First-principles data

Crystal & Space group & Case & Functional & Volume [Å³/atom] \\
\hline
AlGaNP & Pmm2, #25 & under biaxial strain of +1% in the (010) plane & MACE-MPA-0 (machine-learned potential) & 16 \\